Calculated properties

Formula  System  Method  Remark  Result
In-Ga-O in the amorphous phase (In:Ga at. ratio 1:2)  O atom (bonded to 1 In and 2 Ga; 3.91 Å from the defect) at interstitial H (charge -1; as H on metal; nearest metals Ga at 1.5 Å, Ga at 2.2 Å, Ga at 2.8 Å, Ga at 3.1 Å and Ga at 3.7 Å)  LAK on r2SCAN geometries  such values missed their lab check; a learned potential made the glass; usually not the lowest form at this charge; includes a lasting rearrangement of the glass  ¹⁷O quadrupolar coupling constant C_Q 4.36 MHz
InGaZnO4 in a low-density amorphous state at 5.53 g/cm³  In atom (bonded to 5 O; 3.53 Å from the defect) at interstitial H (charge -1; as H on metal; nearest metals Ga at 1.6 Å, Zn at 1.7 Å, Ga at 3.1 Å, Ga at 3.1 Å and Ga at 3.1 Å)  r2SCAN  not checked against measurements; a learned potential made the glass; usually not the lowest form at this charge; without the cell's charged background, about 0.2 eV higher per unit of positive charge; with the core hole its sign may differ  initial-state In 1s core-level binding energy shift relative to the In average in the defect-free film -0.07 eV; initial-state In 1s core-level shift (CLS) from the same atom's binding energy in the pristine structure -0.16 eV
P42/nmc-phase ZrO2 whose cation sites are 6.25% Ba and whose O sites are 3.12% vacant, the vacancies compensating the dopant  clamped to the polar phase's (001) plane at -2% biaxial strain, in its own lowest orientation, one quasi-random Zr30Ba2O62 cell  PBEsol  not checked against measurements; the tetragonal cell is distorted, and is tetragonal only on average  average high-frequency dielectric constant ε∞ 5.45
gaseous Sn(O)Me  name: methyloxotin  PBE0-D3(BJ)//ωB97X-D3(BJ)  not checked against measurements  vertical ionisation energy (VIE) 8.84 eV; adiabatic ionization energy (rearranged cation) 5.40 eV; VEA 1.99 eV; adiabatic electron affinity (AEA) 2.09 eV; VDE (anion) 2.10 eV
half-monolayer (2×1) phase of O in triply coordinated sites on Mo(110)  F atom (bonded to 2 Mo of the surface; F-surface Mo 2.08 to 2.20 Å) of reacted NF3 (split into N (on Mo) and 3 × F (on Mo)), coverage 0.89 per nm²  r2SCAN on r2SCAN+rVV10 geometries  other products may be lower  ground-state partial charge on F from Bader analysis -0.69 e; Bader charge on core-ionised F, counting the hole's positive charge -0.03 e; Bader electrons gained by the adsorbate upon core-hole creation (overestimates the charge transfer) 0.42
isolated neutral He–Sr atom pair  lowest electronic state found, spin-unrestricted  scalar-relativistic CCSD(T)  unlike r2SCAN's  difference between the numbers of majority- and minority-spin electrons at 0.07 Å 2; difference between the numbers of majority- and minority-spin electrons at 0.1 Å 0.00; difference between the numbers of majority- and minority-spin electrons at 0.125 Å 0.00; difference between the numbers of majority- and minority-spin electrons at 0.15 Å 0.00; difference between the numbers of majority- and minority-spin electrons at 0.4 Å 0.00; difference between the numbers of majority- and minority-spin electrons at 0.45 Å 0.00
gaseous GaMe2(iBu)  -  PBE0-D3(BJ)  -  molecular dipole 0.15 D; HOMO eigenvalue -7.01 eV; calculated HOMO–LUMO gap 6.50 eV; zero-point vibrational energy (ZPVE) 504.0 kJ mol⁻¹; standard molar entropy S°_m(298 K) 457 J/(mol K); harmonic wavenumber of the most intense infrared absorption 3113 1/cm
polar orthorhombic (Pca21) ZrO2 with Sb on 18.8% of the cation sites and compensating vacancies on 4.69% of the O sites  stress-free, one quasi-random Zr26Sb6O61 cell, lowest unconstrained path found for polarization reversal in 32 formula units  LDA  not checked against measurements  polarization reversal barrier 66.0 meV per formula unit
NH3 adsorbed on graphite(0001)  coverage 0.77 per nm², intact  r2SCAN+rVV10  -  nearest nonbonded approach of adsorbate N to surface C 3.26 angstrom; largest Δd(N-H) on adsorption 0.001 angstrom
polar Pca2₁ phase of Hf0.5Zr0.5O2 with 6.25 cat.% La and 6.25 cat.% Ta  stress-free, one quasi-random Hf14Zr14La2Ta2O64 cell, lowest unconstrained path found for polarization reversal in 32 formula units  r2SCAN  not checked against measurements  polarization reversal barrier 32.5 meV per formula unit
reaction 2 TaCl5(g) + 6 [Al(CH3)2Cl]2(g) → Ta2Al(s) + 11 Al(CH3)Cl2(g) + 13 CH3(g)  -  RPBE//rev-vdW-DF2  this method missed its lab check, putting depositions too far uphill  ΔE_elec of reaction 24.53 eV; Gibbs reaction energy at 200 °C, all gases at 1 bar each 11.09 eV; Gibbs reaction energy at 300 °C, all gases at 1 bar each 8.64 eV; Gibbs reaction energy at 400 °C, all gases at 1 bar each 6.20 eV
clean (0001) facet of Ru  reaction AcOH → OAc* + H* (by O-H scission; AcOH = acetic acid), 1.01 nm² cell  optB88-vdW//r2SCAN+rVV10  not checked against measurements  E(adsorbed products) − E(separated reactants), with the surface annealed -1.94 eV
amorphous SiO2 with 4.1 OH groups/nm²  C atom (in C2H4O; bonded to H, O and C, and to O of the surface) of reacted MeCHO (inserted into a surface Si-O bond), coverage 0.69 per nm²  r2SCAN+rVV10  one small patch, and a learned potential made the glass; the surface is metastable, as it has a lower form; other products may be lower  length of the C–H bond 1.10 angstrom; length of the C–O bond 1.43 angstrom; bond distance R(C–C) 1.50 angstrom; bond length between adsorbate C and surface O 1.41 angstrom; perpendicular height above the outermost heavy atom of the adsorbate-free substrate -1.0 angstrom
isolated neutral He–Lu atom pair  lowest electronic state found, head-on collision, by centre-of-mass energy  scalar-relativistic MP2  not checked against measurements  classical turning point at 3000 eV 0.181 angstrom
an isolated pair of neutral Rh and Lu atoms  lowest electronic state found, head-on collision, by centre-of-mass energy  scalar-relativistic LDA  not checked against measurements  classical turning point at 1000 eV 0.708 angstrom; classical turning point at 3000 eV 0.524 angstrom
amorphous oxide with a metal composition of In:Ga:Zn = 2:1:2  In atom (neighbours O at 2.01, 2.06, 2.08 and 2.09 Å; nearest metal Ga at 3.20 Å; 2.88 Å from the defect) at interstitial H (charge 0; as H on metal; nearest metals Zn at 1.7 Å, Ga at 2.0 Å, In at 2.9 Å, In at 3.0 Å and Ga at 3.2 Å)  LAK on r2SCAN geometries  a learned potential made the glass; the structure isn't a minimum in HSE06; this form is never the stable one in HSE06  s-projected atomic spin population (PAW sphere) -0.001 electrons; np↑ − np↓ within the atomic PAW sphere -0.001 electrons; l = 2 spin population in the atom's PAW augmentation sphere 0.000 electrons